Simulation summary

formula & symmetry & theory & electron band mass [m₀] \\
\hline
Rb₃La₂HoTe₆ & C2/m & r2SCAN+rVV10 & 0.58 \\
V₆O₁₁F & Pm & r2SCAN+U & 1.80 \\
BiGa2Al(BO3)4 & C2 & r2SCAN & 1.10 \\
Mg₃WO₆ & Pa-3 & r2SCAN & 10.00 \\
KMnAsCl₆ & P312 & r2SCAN+U+rVV10 & 1.60 \\
Hg2WO4 & C2/c & r2SCAN & 0.61 \\
NaSrBiSe₃ & P2₁/m & r2SCAN+rVV10 & 0.38 \\
Ba2MgAl2As4 & C2/m & r2SCAN+rVV10 & 0.34 \\
MgZnMn₂O₆ & R3 & r2SCAN+U & 3.20 \\
PbIn₂F₄ & I4/mmm & r2SCAN+rVV10 & 0.30 \\
CsYCdTe₃ & Cmcm & r2SCAN+rVV10 & 0.60 \\
Li₄IrTcO₆ & C2 & r2SCAN & 7.20 \\